DFT results

Co$_2$SbAsS$_2$ in #4 (+3% strain along [001], no Poisson relaxation) was studied in r²SCAN (remark: without LO-TO splitting), where its highest-frequency Γ mode without LO–TO splitting equals 382 cm^-1.
Within HSE06+BSE, rutile hafnium(IV) oxide (+2% isotropic strain within the (001) plane) is found to have an E$_B$ of the lowest-lying direct exciton of 0.425 eV and a n at 589 nm including e–h interaction of 2.153. In the lab, unstrained HfO2 (phase not stated) shows a refractive index of 1.95 (infrared).
Within r²SCAN, Na$_6$OTe$_2$ in #164 is found to have a lowest zone-center optical phonon frequency (negative if imaginary) of 39.94 cm^-1, an ε$_∞$ (isotropic average) of 4.332, an orientationally averaged refractive index in the long-wavelength limit of 2.081 and an optical birefringence (extraordinary minus ordinary) of 0.046.
Within LDA, CoNi$_3$Si$_8$ in #221 (-0.75% uniaxial strain parallel to [110]) is found to have a mean atomic volume of 12.6 A^3/atom.